Computed values

amorphous indium-zinc oxide (1:2 In:Zn), O atom (neighbours Zn at 1.98 Å (which has 4 O), Zn at 2.01 Å (4 O), In at 2.15 Å (5 O), In at 2.33 Å (4 O); 3.18 Å from the defect) at an O vacancy (charge +1; the missing O was bonded to 1 In and 3 Zn; nearest metals Zn at 1.9 Å, Zn at 2.5 Å, In at 2.5 Å, Zn at 2.7 Å and Zn at 3.0 Å)
functional: LAK on r²SCAN geometries
remark: a learned potential made the glass; this form is never the stable one in HSE06
net s spin on the atom (in its PAW sphere): 0.010 electrons
net p spin on the atom (in its PAW sphere): 0.096 electrons

ZnInGaO4 (indium gallium zinc oxide) (R3m), substitutional tantalum on the indium site (Ta(In))
functional: r2SCAN
Bader charge of the Ta atom (defect charge +2): 3.07 e

loss of one I atom from adsorbed SiH2I2 to the surface, forming SiH2I* and I*, on Si-terminated MoSi2(112) in the tetragonal phase
functional: RPBE//rev-vdW-DF2
remark: the reactant is unbound in this method, so this means little
activation barrier from the adsorbed reactant: 0.19 eV

polar o-ZrO2 co-doped on the cation sublattice with Ge (3.12%) and Ti (3.12%), 0 GPa, Zr30GeTiO64 quasirandom supercell, single configuration
functional: r2SCAN
remark: not checked against measurements
lattice constant a: 5.305 Å
lattice constant b: 5.055 Å
lattice constant c: 5.083 Å